Simulation summary

According to RPBE at r2SCAN's lattice, F_{O}–Si_{Hf} in HfSiO4 (#141) (q = 0, point group C1) has a bond length r(F–Si) in the defect centre of 1.632 angstrom.